Formula  Symmetry  Theory  Work function [eV]
PdTi8As4Te8(0001) surface  R-3m  r2SCAN  4.79
L21 Ru2TaGa(110) surface  -  r2SCAN+rVV10  4.65
AcSn3(0001) surface  P6_3/mmc  r2SCAN  3.60
YZr2(11-20) surface  P6/mmm  r2SCAN  3.81